Simulation summary

[r2SCAN+rVV10] LiInTe2 (R-3m): bulk modulus = 36 GPa